Computed values

Compound & Case & Theory & Remark & Result \\
\hline
3C-gallium phosphide & point defect V$_{P}$, charge 0, spin 1/2, about Cs symmetry, nucleus: Ga with 3 P at 2.38 to 2.48 Å, 3.64 Å from the atom with the most spin & DD-PBE0 on HSE06 geometries & this charge is never the stable one; the isotropic part lacks core polarization & ⁶⁹Ga isotropic hyperfine coupling 793 MHz; dipolar hyperfine coupling T(⁶⁹Ga) (A∥ = A$_{iso}$ + 2T) 22.8 MHz \\
Mg-substituted wurtzite ZnO (50% cation-site substitution) & (0001) film at -3% biaxial strain, one quasi-random Zn24Mg24O48 cell, lowest unconstrained path found for polarization reversal in 48 formula units & DFT (PBEsol) & not checked against measurements & polarisation switching barrier 60.1 meV per formula unit \\
atomic H on O-precovered Ru(0001) (12.6 O/nm²) & 1.59 nm² cell & r2SCAN+rVV10//rev-vdW-DF2 & the same calculation in rev-vdW-DF2 missed its lab check on clean surfaces; the clean surface's cell may differ in width & change in adsorbate binding energy from the clean surface (positive = weakened, negative = strengthened) 0.49 eV \\
amorphous In$_3$GaZn$_2$O$_8$ capped with amorphous HfO$_2$ & O atom (bonded to 1 Ga at 1.80 Å, 1 Zn at 1.95 Å and 1 In at 2.14 Å; 3.0 Å from the defect's centre; 1.7 Å into the amorphous In3GaZn2O8 from the interface) at an O vacancy with added F (charge +1; 0.6 Å into the amorphous In3GaZn2O8 from the interface) in a stack & r2SCAN ΔSCF on HSE06 geometries & atoms' shifts narrowly missed their lab check; one small model of the interface; includes a wider rearrangement of the stack & O 1s core-level shift (CLS) referenced to the same atom in the defect-free cell -0.38 eV \\
otherwise H-covered 4H-SiC(0001) & reaction CH3* + H* → CH2* + H2(g) (elimination from an adsorbed fragment; the group's H leaves with the other site's H, and its C atom bonds to that site) at two neighbouring top atoms (Si-CH3 and Si-H), 0.98 nm² cell & HSE06-D3(BJ)//r2SCAN+rVV10 with a ωB97M-V cluster correction & not checked against measurements & energy of the separated products relative to the initial state 2.77 eV; reaction energy (to the adsorbed products, before desorption) 2.71 eV; ΔE$_{des}$ (gaseous product) 0.06 eV \\
bare NiAl(110) & C atom (bonded to H, C and S, and to Al of the surface; one of 2 alike) of intact adsorbed thiophene, coverage 1.08 per nm² & PBEsol ΔSCF on r2SCAN+rVV10 geometries & its lab check passed, but had no case like this & E$_B$(C 1s) (E$_F$ = 0, calibrated to one experimental line) 284.04 eV \\
bare Mo(110) surface & surface Mo atom (bonded to 10 Mo, and to C and O of the adsorbate; 0.1 Å above the adsorbate-free surface's top heavy atom) beside intact adsorbed EtCOOH, coverage 0.89 per nm² & r2SCAN+rVV10 & - & length of the shortest molybdenum–molybdenum bond 2.68 angstrom; longest Mo–Mo bond length 3.22 angstrom; Mo–C(ads) bond length 2.17 angstrom; Mo–O(ads) bond length 2.33 angstrom \\
isolated Be⁰–S⁰ atom pair & lowest electronic state found, the interaction energy over the bare nuclei's repulsion & scalar-relativistic r2SCAN & not checked against measurements & Coulomb screening factor for atoms 0.3 Å apart 0.238; Coulomb screening factor for atoms 0.35 Å apart 0.196; Coulomb screening factor for atoms 0.4 Å apart 0.160; Coulomb screening factor for atoms 0.45 Å apart 0.132; Coulomb screening factor for atoms 0.5 Å apart 0.109; Coulomb screening factor for atoms 0.6 Å apart 0.0762 \\
ZnCl_ads → Zn_ads + Cl_ads on the (111) surface of rhodium & - & harmonic transition-state theory on optB88-vdW//rev-vdW-DF2 & the same calculation in rev-vdW-DF2 missed its lab check on barriers & log₁₀ of the forward rate constant k$_f$ (s⁻¹) at 200 °C 9.9; log₁₀ of the forward rate constant k$_f$ (s⁻¹) at 300 °C 10.2; log₁₀ of the forward rate constant k$_f$ (s⁻¹) at 400 °C 10.5; log10 of the site-normalized backward rate constant in s⁻¹ at unit coverages, 300 °C 9.7 \\
reaction CH$_3$OH* + F* → CH$_3$O* + HF* on Ir(111) precovered with 11.6 F per nm² & 1.03 nm² cell & harmonic transition-state theory on optB88-vdW//rev-vdW-DF2 & the same calculation in rev-vdW-DF2 missed its lab check on clean surfaces' barriers; only an estimate, as no saddle converged; may be too fast, as any rise to the separated fragments isn't counted & log10(k$_f$/s⁻¹) at 200 °C, per site at unit coverages 8.5; log10(k$_f$/s⁻¹) at 300 °C, per site at unit coverages 9.4; log10(k$_f$/s⁻¹) at 400 °C, per site at unit coverages 9.9 \\
a-GaZnO (Ga:Zn = 1:1) & Zn atom (bonded to 4 O at 1.90 to 2.06 Å), defect-free, quenched sample 2 & r2SCAN meta-GGA & such values missed their lab check; a learned potential made the glass & ⁶⁷Zn NQCC (C_Q) 21.7 MHz; electric-field-gradient (EFG) asymmetry η 0.84 \\
the aqueous cleavage of the Si-O bond of SiF2-O in the ring SiF2O(SiH2O)4 (a cluster model of SiO2) by F⁻ & 3 further explicit waters, etchant at 1 mol/L, associative path & r2SCAN-D4/SMD//B3LYP-D4 & this method missed its lab check & reactant-complex free energy at 25 °C, referenced to the free reactants 19.9 kJ/mol; Gibbs energy change from the separated reactants to the first intermediate (adduct) at 25 °C -16.8 kJ/mol; Gibbs free energy change ΔG on going from the separated reactants to the second TS (Si–O bond formation) at 25 °C 2.8 kJ/mol; G$_{rel}$ of intermediate 2 (adduct, 25 °C, reference: reactants at infinite separation) -7.8 kJ/mol; relative free energy of TS3 (3 H transfers, 25 °C, isolated reactants = 0) 18.7 kJ/mol; Int3 adduct free energy vs. free reactants (25 °C) 16.9 kJ/mol \\
unsupported 6-cation-layer ZrO$_2$ (110) slab cleaved from the tetragonal P42/nmc phase & indexed on a 3.6 × 3.6 × 5.2 Å cell, with 2 × (O replaced by 2 F) on each face per 26 Å² cell & HSE06 on r2SCAN+rVV10 geometries & this method missed its lab check; it may have no barrier to the lower form; only metastable; the k-mesh can miss a band edge & ionization energy from the bulk VBM at the surface with the higher vacuum level 9.08 eV; bulk-referenced ionization potential on the side with the lower vacuum level 8.95 eV \\
gas-phase reaction PMe2(NH2) → PMe2 + NH2 & - & ωB97M(2)//PBE0-D3(BJ) & not checked against measurements & reaction enthalpy for bond cleavage at 298 K 346.5 kJ/mol \\
Co(PF$_3$)$_3$(ads) → Co(PF$_3$)$_2$(ads) + PF$_3$(ads) on mixed-terminated (Co/Si) CoSi(100) & - & rev-vdW-DF2 & this method missed its lab check; no saddle, as the path falls straight to the products & activation energy along the proposed path, from the adsorbed reactant 0.13 eV \\
C_Se defect in a free-standing 1T-ZrSe$_2$ monolayer & - & dielectric-dependent range-separated hybrid r2SCAN & depends on the cell's size; one charge is never the lowest in HSE06 (negative U); such values missed their lab check & trap level E$_t$ − E$_v$ (0/+1) 0.42 eV; trap depth E$_c$ − E$_t$ (0/+1) 1.40 eV; position of the +1/0 defect transition level relative to E$_{vac}$ -6.07 eV; trap level E$_t$ − E$_v$ (-1/0) 0.75 eV; trap depth E$_c$ − E$_t$ (-1/0) 1.07 eV; position of the 0/-1 defect transition level relative to E$_{vac}$ -5.74 eV \\
process H$_2$O$_2$ + Sn(OH)$_3$(NHSn(OH)$_3$) → Sn(OH)$_3$(OOH) + Sn(OH)$_3$(NH$_2$) in the aqueous phase & undissociated molecules at 1 mol/L in pure water, no explicit solvent & PBE0-D3(BJ)/SMD//B3LYP-D4 & checked against only a few measurements & Δ$_r$G(25 °C) 2.9 kJ/mol \\
Al-doped, O-deficient tetragonal HfO$_2$ (P42/nmc) with Al on 12.5% of cation sites and compensating vacancies on 3.12% of O sites & clamped to the polar phase's (111) plane at 0% biaxial strain, in its own lowest orientation, one quasi-random Hf28Al4O62 cell & DFT (PBEsol) & not checked against measurements; the tetragonal cell is distorted, and is tetragonal only on average & shortest edge length of the pseudo-cubic unit cell 5.024 angstrom; intermediate edge length of the pseudocubic cell 5.074 angstrom; longest pseudocubic lattice parameter 5.171 angstrom \\
F occupying the oxygen site in a-Ga$_2$O$_3$ & at an O site originally bonded to Ga at 1.86 Å, Ga at 1.86 Å, Ga at 1.89 Å, Fermi level at the conduction band minimum, against ½F2 and ½O2 & r2SCAN meta-GGA & a learned potential made the glass; not checked against measurements; one site in one model; may include the glass's own relaxation & energy required to form the defect in charge state +1 0.44 eV; energy required to form the defect in charge state -1 0.82 eV \\
splitting by H$_3$PO$_4$, with water as the solvent, of the Si–O bond in the SiH$_2$(SiH$_3$)-OH cluster used to model silicon & 3 further explicit waters, etchant at 1 mol/L, associative path & ωB97M-V/SMD//B3LYP-D4 & this method missed its lab check & reactant-complex free energy at 25 °C, referenced to the free reactants 19.1 kJ/mol; Gibbs free energy of the first transition state (Si-O bond formation and H transfer) relative to the separated reactants at 25 °C 52.8 kJ/mol; G$_{rel}$ of the product complex (25 °C, reference: infinitely separated reactants) 10.1 kJ/mol \\
aqueous-phase reaction between H$_2$O and GeF$_3$(SiH$_3$) forming GeF$_3$(OH) and SiH$_4$ & undissociated molecules at 1 mol/L in pure water, no explicit solvent & PBE0-D3(BJ)/SMD//B3LYP-D4 & checked against only a few measurements & Δ$_r$G(25 °C) 13.8 kJ/mol \\
amorphous HfO2 with 6.7 OH per nm² & reaction O-H* + GeH4 → O-GeH3* + H2, 1.19 nm² cell, gas at 10 Pa & transition-state theory on rev-vdW-DF2//r2SCAN+rVV10 & this method missed its lab check on sticking probabilities; one patch of a glass that a learned potential made & Arrhenius activation energy of the reaction from the adsorbed state at 250 °C 1.46 eV; log10 k$_{fwd}$ (k$_{fwd}$ in s⁻¹, adsorbed reactant) at 250 °C -3.8; log10 k$_r$ (reverse reaction, k$_r$ in s⁻¹) at 250 °C -1.8; log10 of the reaction probability per surface collision at 250 °C -15.8 \\
single Sb-for-Si substitution 4.9 Å under the mixed Ni–Si termination of NiSi(111) & axes b < a < c & rev-vdW-DF2 & - & height of Sb relative to the top atomic plane of the clean surface -4.82 angstrom; shift of Sb from its lattice site 0.12 angstrom; Sb–Ni nearest-neighbour distance 2.45 angstrom; Sb–Si nearest-neighbour distance 2.81 angstrom; net charge on antimony (Bader partitioning) 0.41 e; maximum relaxation distance of any host atom 0.27 angstrom \\
peroxide defect (q = +2) formed by hole self-trapping in amorphous In-Ga oxide with In:Ga = 1:1 & mean over sites at the top of the valence band & HISS & a learned potential made the glass; not checked against measurements, and a related check on crystals missed & trap depth E$_c$ − E$_t$ (0/+2) 2.08 eV; trap level E$_t$ − E$_v$ (0/+2) 1.54 eV \\